Calculated properties

Calculations on tetragonal Y$_4$Co$_3$Ga$_{16}$ (No. 123) with r²SCAN yield an imaginary part of the interband dielectric function averaged over 800–2500 nm of 36.2, a ⟨σ$_{abs}$⟩/V over the 700–1350 nm band for a small sphere in H₂O of 3.25 μm² per μm³ and a ⟨σ$_{abs}$⟩/V over the 400–700 nm band for a small sphere in H₂O of 9.5 μm² per μm³. With Boltzmann equation in r2SCAN, we obtain for tetragonal Sr$_3$Ga$_2$O$_6$ (No. 139) a coherence fraction κ$_C$/(κ$_P$ + κ$_C$) at 300 K from r2SCAN BTE calculations of 9.70 %, a ratio of maximum to minimum directional lattice thermal conductivity at 300 K from the Boltzmann transport equation with the r2SCAN functional of 1.38, a κ$_{lat}$ along the lowest-conductivity axis (T = 300 K, BTE, r²SCAN) of 4.49 W m⁻¹ K⁻¹, an average frequency-normalised phonon linewidth at 300 K (Boltzmann transport, r2SCAN) of 2.96 % and an isotropic average of the lattice thermal conductivity at 300 K at the r2SCAN level of 5.64 W m⁻¹ K⁻¹. Calculations on B2 LiMg (No. 221) with r2SCAN+rVV10 yield an ω$_p$,a of 7.28 eV, a b-axis plasma frequency of 7.28 eV, an unscreened plasma frequency along c of 7.28 eV and a free-carrier plasma frequency along the direction where it is highest of 7.28 eV. Calculations on monoclinic Ca$_2$Ti$_3$O$_8$ (No. 12) with r2SCANh yield an enthalpy of formation of -3.44 eV/atom. With Boltzmann equation in the hybrid HSE06, with Te's mass set to 32.1, we obtain for chalcopyrite copper gallium ditelluride (No. 122) (temperature: 300, mass of: Te, mass: 32.1) a ⟨κ$_l$⟩ (300 K, BTE, HSE06, one element assigned a different mass) of 11.50 W m⁻¹ K⁻¹, a κ$_L$ along the highest-κ$_L$ direction with one element's mass modified (BTE, HSE06, 300 K) of 12.01 W m⁻¹ K⁻¹, a smallest principal value of the HSE06 BTE lattice thermal conductivity tensor at 300 K with the mass of one element artificially altered of 11.25 W m⁻¹ K⁻¹, a κ$_{ph}$ along the most conductive direction divided by κ$_{ph}$ along the least conductive at 300 K (Peierls–Boltzmann equation, HSE06, one element's mass artificially changed) of 1.07, an average isotopically pure lattice thermal conductivity at 300 K (BTE, HSE06, atomic mass of one element changed) of 11.63 W m⁻¹ K⁻¹ and an average phonon linewidth-to-frequency ratio at 300 K from the HSE06 Boltzmann transport equation with the mass of one element altered of 1.48 %. With HSE, we obtain for tetragonal Cu$_2$MgSnTe$_4$ (No. 121) a calculated lowest direct bandgap of 0.89 eV and a calculated energy gap including spin-orbit interaction of 0.67 eV. Calculations on orthorhombic CuMg$_{14}$AlO$_{16}$ (No. 47) with HSE yield a calculated energy gap of 2.67 eV. Calculations on orthorhombic Ca$_2$Sn$_2$Bi (No. 65) (NM calculation) with r2SCAN+rVV10 yield a theoretical density of 6.03 g/cm³, a cohesive energy of the solid of 3.38 eV/atom and a total density of states (TDOS) at E$_F$ of 0.368 per eV per atom. Calculations on zinc-blende GeSi (F-43m) with r2SCAN+rVV10 yield a max. AOFM for longitudinal acoustic waves of 44.85 10⁻¹⁵ s³/kg, a maximum n⁷p²/(ρv) for Brillouin scattering of 262.8 10⁻⁹ m² s/kg, a pressure coefficient of the mean refractive index of -17.00 10⁻³ per GPa and a largest stress-optical coefficient of 25.2 per TPa. With r2SCAN+rVV10 with independent particles and HSE06's gap, we obtain for LiTaTeO6 (R3) an Abbe coefficient of 31.6, a polarization anisotropy of the absorption onset of 0.01 eV, an ion-clamped dielectric constant within the independent-particle approximation (IPA) of 4.08, a theoretical maximum solar cell efficiency for a film 500 nm thick of 0.0 % and an α at λ = 589 nm of 0.00 per μm. With AMSET without the carriers' screening of phonons (r2SCAN's bands fitted to HSE06's, with spin-orbit coupling), we obtain for triclinic Y$_4$Ga$_4$O$_{11}$ (No. 1) a polar optical phonon (POP) fraction of intrinsic electron scattering at 900 K of 97 %, an n-type power factor anisotropy at 900 K (AMSET, best-axis peak over worst-axis value at the same doping) of 101.2, an AMSET-calculated best-axis power factor (PF) at 900 K, maximized over electron concentration of 7.0 μW/(cm K²), an electrical conductivity at an electron concentration of 10¹⁹ cm⁻³ and 900 K (AMSET) of 5 S/cm and an AMSET carrier mobility at an n-type doping level of 10¹⁹ cm⁻³ and T = 900 K of 3 cm² V⁻¹ s⁻¹. With r²SCAN, we obtain for orthorhombic Ag$_2$Se (silver(I) selenide) (No. 62) a magnetic moment per atom of 0.00 μB/atom. With r2SCAN, from the optical spectrum, we obtain for Ba2PtGa (R3m) an intraband plasma energy ħω_p of 2.93 eV. Calculations on BaAl(BO3)F2 (P-62c) with Boltzmann equation in r2SCAN yield a coherence fraction κ$_C$/(κ$_P$ + κ$_C$) at 300 K from r2SCAN BTE calculations of 7.18 %, a ratio of maximum to minimum directional lattice thermal conductivity at 300 K from the Boltzmann transport equation with the r2SCAN functional of 1.16, a κ$_{lat}$ along the lowest-conductivity axis (T = 300 K, BTE, r²SCAN) of 2.74 W m⁻¹ K⁻¹, an average frequency-normalised phonon linewidth at 300 K (Boltzmann transport, r2SCAN) of 2.22 % and an isotropic average of the lattice thermal conductivity at 300 K at the r2SCAN level of 3.02 W m⁻¹ K⁻¹. With HSE, we obtain for tetragonal PdCrTiO$_6$ (No. 102) a calculated energy gap of 1.95 eV. With r²SCAN, we obtain for a (110)-oriented surface of orthorhombic RbAu$_3$Cd$_5$ (No. 63) an E$_{vac}$ − E$_F$ of 3.50 eV. With r²SCAN, we obtain for orthorhombic Lu$_3$B$_5$O$_{12}$ (No. 53) a calculated energy gap of 5.89 eV. With r²SCAN, we obtain for the (10-10) surface of LaGaTeO6 (P312) a surface energy per unit area of 1.18 J m-2. Calculations on a (001)-oriented surface of orthorhombic Sc$_2$Co$_2$Al (No. 71) with r²SCAN yield an E$_{vac}$ − E$_F$ of 2.54 eV. Calculations on melilite-type Ho$_2$Be$_2$SiO$_7$ (temperature: 300) with HSE yield a lattice thermal conductivity along the c axis at 300 K (BTE, HSE06) of 8.44 W m⁻¹ K⁻¹. Calculations on cristobalite-type boron orthophosphate (No. 82) with Boltzmann equation in r2SCAN yield a coherence fraction κ$_C$/(κ$_P$ + κ$_C$) at 300 K from r2SCAN BTE calculations of 0.40 %, a ratio of maximum to minimum directional lattice thermal conductivity at 300 K from the Boltzmann transport equation with the r2SCAN functional of 1.15, a lattice thermal conductivity along the least conductive direction at 300 K (r2SCAN) of 47.9 W m⁻¹ K⁻¹, an average frequency-normalised phonon linewidth at 300 K (Boltzmann transport, r2SCAN) of 0.64 % and an average κ$_L$ at 300 K (BTE, r2SCAN) of 52.64 W m⁻¹ K⁻¹. Calculations on the (210) surface of Cs3SbS3 (P213) with r2SCAN+rVV10 (remark: perhaps lowered by a distortion) yield a surface energy per unit area of 0.31 J m-2. Calculations on 3R-copper(I) aluminate with r²SCAN yield a maximum directional lattice thermal conductivity at 300 K from the Boltzmann transport equation with r2SCAN of 74.37 W m⁻¹ K⁻¹. Calculations on Li3RhH4 (Cmcm) with HSE yield a calculated lowest direct bandgap of 1.15 eV. With r2SCANh, we obtain for hexagonal Al$_2$BP$_3$O$_{12}$ (No. 176) an enthalpy of formation of -2.75 eV/atom. With AMSET without the carriers' screening of phonons (r2SCAN's bands fitted to HSE06's, with spin-orbit coupling), we obtain for tetragonal HgBeSe$_2$ (No. 122) a POP share of the total hole scattering rate at 600 K (pure crystal) of 98 %, an AMSET peak σS² along the most favorable axis divided by σS² along the least favorable axis at equal p-type doping and 600 K of 1.1, a maximum p-type power factor along the best axis at 600 K from AMSET of 8.4 μW/(cm K²), an AMSET electrical conductivity at 600 K for a hole concentration of 10¹⁹ cm⁻³ of 13 S/cm and a μ$_p$ from AMSET at 600 K and 10¹⁹ holes/cm³ of 8 cm² V⁻¹ s⁻¹. With r²SCAN, we obtain for orthorhombic holmium orthoaluminate a G of 128 GPa and a Young modulus of 321 GPa. Calculations on AuSn5As4 (I4/mmm) with r2SCAN+rVV10 yield a bulk modulus K of 75 GPa. Calculations on triclinic RaP$_8$ (No. 2) with r²SCAN yield a magnetic moment per atom of 0.00 μB/atom. Calculations on CaB2C6 (Fmm2) with r2SCAN+rVV10 yield a maximum directional lattice thermal conductivity at 300 K from the Boltzmann transport equation with r2SCAN of 79.88 W m⁻¹ K⁻¹. Calculations on monoclinic Cu$_2$HgSiTe$_2$S$_2$ (No. 5) with strained cells' levels (r2SCAN, without spin-orbit coupling) yield an electron DP constant of 5.3 eV. With r²SCAN, we obtain for a (10-12)-oriented surface of hexagonal SrAl(BO$_3$)F$_2$ (No. 190) an E$_{vac}$ − E$_{VBM}$ of 6.49 eV.